Simulation summary

HfSc3 (space group P-6m2); LDA; C13: 43.14 GPa; C33: 127.9 GPa; C44: 35.89 GPa; polycrystalline Poisson's ratio ν (Hill average): 0.274; isotropic aggregate VP: 4.632 km/s; polycrystalline transverse sound velocity: 2.586 km/s
SiSSe (space group P3m1), on the lattice of GeSSe; PBE+D3(BJ); C13: 5.15 GPa; C33: 25.12 GPa; C44: 13.34 GPa; polycrystalline Poisson's ratio ν (Hill average): 0.168
ordered Sn0.2Si0.8C (space group P3m1); PBE; C13: 54.90 GPa; C33: 472.7 GPa; C44: 125.8 GPa
Mg2Cd2Se3Te (space group P3m1); r²SCAN; C13: 32.77 GPa; C33: 76.15 GPa; C44: 13.05 GPa
ordered AlAs0.5Sb0.5 (space group P-4m2); PBEsol; C13: 46.65 GPa; C33: 92.16 GPa; C44: 42.48 GPa; polycrystalline Poisson's ratio ν (Hill average): 0.272; Vickers hardness predicted by an empirical model: 5.049 GPa; isotropic aggregate VP: 5.154 km/s
Al3AsSb2 (space group P3m1); PBEsol; C13: 31.90 GPa; C33: 113.7 GPa; C44: 27.48 GPa
B2NP (space group P-4m2); PBE; C13: 108.4 GPa; C33: 492.4 GPa; C44: 239.9 GPa
Al3PAsSb (space group P3m1); LDA; C13: 36.08 GPa; C33: 142.6 GPa; C44: 34.83 GPa; polycrystalline Poisson's ratio ν (Hill average): 0.261; Vickers hardness predicted by an empirical model: 6.046 GPa; isotropic aggregate VP: 5.824 km/s
ordered W0.5Mo0.5SSe (space group P-6m2); GFN1-xTB (tight binding) (remark: doubtful: it relaxed to a cell whose proportions differ from the given one's by over 8%); C13: 10.44 GPa; C33: 89.88 GPa; C44: 12.13 GPa; polycrystalline Poisson's ratio ν (Hill average): 0.250
SnSi2C3 (space group I-4m2); PBEsol; C13: 125.2 GPa; C33: 309.3 GPa; C44: 172.1 GPa
ordered Ga0.5Al0.5Se0.5S0.5 (space group P3m1); PBE+D3(BJ); C13: 10.08 GPa; C33: 38.84 GPa; C44: 9.47 GPa; polycrystalline Poisson's ratio ν (Hill average): 0.247
Y2SSe2 (space group P-6m2); PBEsol; C13: 13.02 GPa; C33: 150.0 GPa; C44: 10.17 GPa